First-principles data

tetragonal MnFeCo<sub>3</sub>Ni<sub>3</sub> (P-4m2), biaxial ε<sub>∥</sub> = -2%, (001) plane
functional: r2SCAN meta-GGA
lattice parameter a: 3.436 Å
lattice constant c: 7.457 Å
crystal density: 8.744 g cm⁻³
average nearest-neighbor distance: 2.430 Å
shortest center-to-vertex distance in the Co coordination polyhedron: 2.430 Å
maximum first-shell bond length around cobalt: 2.559 Å

hexagonal Li<sub>2</sub>AsCl (P-6m2), under an applied pressure of 4 GPa
functional: DFT (PBEsol)
lattice parameter a: 3.661 Å
lattice constant c: 11.29 Å
crystal density: 3.148 g cm⁻³
average nearest-neighbor distance: 2.449 Å
shortest center-to-vertex distance in the As coordination polyhedron: 2.274 Å
maximum first-shell bond length around arsenic: 2.655 Å

RbCdVF6 (Imma)
functional: PBE+U
lattice parameter a: 7.648 Å
lattice parameter b: 7.863 Å
lattice constant c: 10.74 Å

rhombohedral CoNi<sub>3</sub> (R-3m), uniaxial strain ∥ [0001]: -0.5%
functional: DFT (PBEsol)
lattice parameter a: 2.446 Å
lattice constant c: 23.93 Å
crystal density: 9.438 g cm⁻³
average nearest-neighbor distance: 2.436 Å
shortest center-to-vertex distance in the Co coordination polyhedron: 2.433 Å
maximum first-shell bond length around cobalt: 2.446 Å

trigonal TiTaAlC (P-3m1), biaxial ε<sub>∥</sub> = -3%, (0001) plane
functional: DFT (PBEsol)
lattice parameter a: 2.966 Å
lattice constant c: 14.01 Å
crystal density: 8.334 g cm⁻³
average nearest-neighbor distance: 2.291 Å
shortest center-to-vertex distance in the Ta coordination polyhedron: 2.141 Å
maximum first-shell bond length around tantalum: 2.141 Å

rhombohedral Tl<sub>3</sub>SbTe<sub>3</sub> (R3m)
functional: DFT (PBEsol)
remark: doubtful
lattice parameter a: 10.20 Å
lattice constant c: 7.693 Å
shortest center-to-vertex distance in the Tl coordination polyhedron: 3.282 Å
maximum first-shell bond length around thallium: 3.299 Å

MnFe2CoB2 (Cm), +1.6% biaxial strain in the (001) plane
functional: DFT (PBE)
lattice parameter a: 7.177 Å
lattice parameter b: 4.246 Å
lattice constant c: 5.051 Å
crystal density: 7.573 g cm⁻³
average nearest-neighbor distance: 2.142 Å
shortest center-to-vertex distance in the B coordination polyhedron: 2.106 Å

Mn2Fe2Nb2O9 (P-3c1)
functional: PBE+U
lattice parameter a: 5.320 Å
lattice constant c: 14.55 Å